Computed values

With r²SCAN shifted to the HSE06 gap, we obtain for FrAlH2 (space group Cmcm) a refractive index at 589 nm (along a) of 2.10, a refractive index at 589 nm (along b) of 2.13 and a refractive index at 589 nm (along c) of 2.68.